[DFT-r2SCAN] Pd2BeSi (P21), no spin: bulk modulus = 179 GPa
[DFT-r2SCAN] orthorhombic GaWB (Cmcm, no. 63): bulk modulus = 246 GPa
[r²SCAN+rVV10] orthorhombic NaI·H2O (Pmma, no. 51): bulk modulus = 18 GPa
[DFT-PBE] hexagonal Ir3ErB2 (P6/mmm, no. 191): bulk modulus = 251 GPa
[r²SCAN+rVV10] GdFeO3-type barium zirconium sulfide: bulk modulus = 78 GPa
[DFT-r2SCAN] rhombohedral U2B2C (R-3m, no. 166): bulk modulus = 188 GPa
[DFT-r2SCAN] V2CH2 (P-3m1): bulk modulus = 227 GPa
[DFT-r2SCAN] orthorhombic Lu2EuO4 (Pnma, no. 62): bulk modulus = 135 GPa
[DFT-r2SCAN] triclinic LaTiB2O6 (P-1, no. 2): bulk modulus = 148 GPa
[DFT-PBE] tetragonal Mo4HfSi3 (I4/mcm, no. 140): bulk modulus = 205 GPa
[DFT-PBE] LaAu2 (Imma): bulk modulus = 65 GPa
[DFT-r2SCAN] cubic CoMnTi2 (Fm-3m, no. 225), ISPIN = 1: bulk modulus = 199 GPa
[DFT-r2SCAN] A15 OsNb3 (Pm-3n, no. 223): bulk modulus = 237 GPa
[r²SCAN+rVV10] CsPdF6 (R-3): bulk modulus = 23 GPa
[DFT-PBE] orthorhombic Fe2NdSiC (Cmcm, no. 63): bulk modulus = 150 GPa
[r²SCAN+rVV10] LaCuOSe (P4/nmm): bulk modulus = 87 GPa